Relaxed structures from a DFT study of the aqueous half-reaction [Cu(C6H5O3)(H2O)4]⁺ + e⁻ ⇌ [Cu(C6H5O3)(H2O)2] + 2 H2O; ligand, in any protonation state: maltolate

They can include metastable forms and fragments. Learned potentials proposed many of the starting structures.

A dissolved species (6 C, 1 Cu, 7 H and 4 O atoms, singlet), relaxed in B3LYP-D4 in a continuum of water:
18
pbc="F F F"
Cu -1.254 2.283 -0.413
C -1.033 -2.212 1.484
C -0.022 -1.456 0.698
O 1.127 -2.158 0.494
C 2.152 -1.646 -0.188
C 2.11 -0.396 -0.722
C 0.94 0.414 -0.557
O 0.83 1.585 -1.027
C -0.171 -0.174 0.2
O -1.269 0.533 0.38
H -1.948 -1.618 1.6
H -0.643 -2.461 2.486
H -1.287 -3.162 0.983
H 2.994 -2.335 -0.26
H 2.969 -0.012 -1.274
O -1.684 4.109 -0.971
H -1.193 4.423 -1.749
H -2.62 4.284 -1.164

A dissolved species (6 C, 1 Cu, 7 H and 4 O atoms, singlet), relaxed in B3LYP-D4 in a continuum of water:
18
pbc="F F F"
Cu 0.408 1.798 3.054
C 0.271 -0.968 -3.04
C 0 -0.741 -1.598
O -0.811 -1.668 -1.039
C -1.16 -1.622 0.248
C -0.724 -0.64 1.082
C 0.136 0.376 0.571
O 0.619 1.35 1.239
C 0.484 0.283 -0.825
O 1.297 1.225 -1.35
H -0.675 -0.974 -3.605
H 0.755 -1.948 -3.184
H 0.923 -0.183 -3.439
H -1.816 -2.445 0.534
H -1.03 -0.632 2.129
O 0.331 2.272 4.831
H 1.524 1.852 -0.636
H -0.533 2.664 5.027

A dissolved species (6 C, 1 Cu, 9 H and 5 O atoms, singlet), relaxed in B3LYP-D4 in a continuum of water:
21
pbc="F F F"
Cu -1.856 0.96 -2.203
C 0.225 -0.51 3.224
C 0.676 -0.49 1.806
O 1.654 -1.398 1.548
C 2.187 -1.516 0.327
C 1.795 -0.736 -0.709
C 0.782 0.272 -0.524
O 0.406 1.039 -1.449
C 0.215 0.352 0.822
O -0.708 1.282 1.117
H 0.977 -0.032 3.876
H 0.098 -1.548 3.567
H -0.722 0.03 3.335
H 2.95 -2.294 0.28
H 2.26 -0.858 -1.689
O -2.506 1.656 -0.581
O -1.355 0.221 -3.94
H -1.438 1.42 0.366
H -3.332 1.239 -0.295
H -1.88 0.519 -4.701
H -0.427 0.389 -4.178

A dissolved species with 12 outer waters (6 C, 1 Cu, 31 H and 16 O atoms, singlet), relaxed in B3LYP-D4 in a continuum of water:
54
pbc="F F F"
Cu 0.548 -0.616 -0.952
C 0.342 -3.771 2.726
C 1.474 -3.524 1.791
O 2.569 -4.295 2.011
C 3.664 -4.186 1.254
C 3.745 -3.305 0.22
C 2.631 -2.459 -0.084
O 2.618 -1.622 -1.038
C 1.458 -2.6 0.767
O 0.404 -1.827 0.549
H 0.066 -2.844 3.254
H 0.613 -4.537 3.464
H -0.552 -4.105 2.174
H 4.454 -4.871 1.563
H 4.657 -3.249 -0.375
O 0.279 0.79 -2.256
H 0.806 0.662 -3.093
H -0.68 0.955 -2.47
O -2.93 -0.144 1.9
H -2.772 -0.953 1.354
H -2.888 0.601 1.26
O -0.031 2.396 1.206
H 0.035 1.53 1.686
H 0.716 2.44 0.57
O 3.785 0.673 -2.008
H 3.495 -0.171 -1.595
H 3.269 1.361 -1.537
O -2.523 1.991 0.111
H -1.597 2.152 0.422
H -3.002 2.823 0.342
O 1.896 2.519 -0.837
H 1.979 3.423 -1.176
H 1.252 2.071 -1.433
O -2.862 -1.601 -2.224
H -3.788 -1.775 -2.45
H -2.754 -0.625 -2.322
O -2.275 -2.376 0.394
H -2.484 -2.118 -0.533
H -1.295 -2.284 0.466
O -2.353 1.11 -2.4
H -2.49 1.514 -1.496
H -2.8 1.691 -3.033
O -0.197 0.006 2.506
H -1.18 -0.031 2.44
H 0.089 -0.671 1.847
O 2.094 0.419 -4.171
H 2.802 0.54 -3.488
H 2.222 1.141 -4.805
O -1.212 4.557 2.397
H -0.666 5.346 2.266
H -0.7 3.815 1.989
O -3.576 4.388 1.007
H -2.739 4.565 1.506
H -3.617 5.08 0.33

A dissolved species with 12 outer waters (6 C, 1 Cu, 33 H and 17 O atoms, singlet), relaxed in B3LYP-D4 in a continuum of water:
57
pbc="F F F"
Cu 0.111 -0.738 -0.2
C 4.715 0.253 1.697
C 3.426 0.988 1.807
O 3.477 2.114 2.56
C 2.404 2.882 2.753
C 1.195 2.579 2.204
C 1.063 1.409 1.402
O -0.038 1.064 0.845
C 2.243 0.588 1.208
O 2.16 -0.501 0.471
H 4.629 -0.748 2.151
H 4.984 0.105 0.639
H 5.519 0.805 2.201
H 2.617 3.748 3.379
H 0.337 3.229 2.379
O -0.662 -1.518 -1.912
O -0.539 -2.444 1.238
H -1.154 -2.345 -1.681
H 0.084 -1.755 -2.531
H 0.356 -2.767 1.498
H -0.92 -3.09 0.609
O -0.645 2.552 -1.424
H -0.429 2.044 -0.611
H -1.2 1.928 -1.949
O -4.04 0.493 -0.649
H -3.433 0.525 -1.422
H -4.128 -0.46 -0.427
O 2.11 -2.791 1.848
H 2.24 -1.952 1.325
H 2.607 -3.471 1.368
O 2.955 -0.069 -2.091
H 2.572 0.82 -2.278
H 2.708 -0.247 -1.147
O -2.048 -3.573 -0.83
H -2.884 -3.17 -0.483
H -2.291 -4.433 -1.204
O -2.658 1.379 1.559
H -3.129 1.085 0.739
H -1.699 1.321 1.338
O -2.155 0.611 -2.688
H -2.382 0.597 -3.629
H -1.626 -0.209 -2.517
O 1.464 -1.838 -3.49
H 2.063 -1.208 -2.999
H 1.909 -2.698 -3.451
O -4.099 -2.163 0.274
H -3.691 -1.901 1.144
H -4.951 -2.572 0.489
O 1.834 2.414 -2.619
H 2.358 3.143 -2.254
H 0.943 2.503 -2.195
O -2.741 -1.308 2.459
H -1.882 -1.671 2.144
H -2.702 -0.346 2.253
O -2.464 3.982 0.268
H -2.638 3.206 0.839
H -1.854 3.618 -0.408
